First-principles data

(1 0 0) SrIrCoB2 surface [I-4m2], 7.5 Å film / DFT (LDA) (remark: doubtful: it includes the strain energy of another functional's geometry) / surface formation energy 2.14 J m⁻²